Calculated properties

At the DFT-HSE06 level, TeSe3O [P1] shows a calculated minimum direct band gap of 2.11 eV.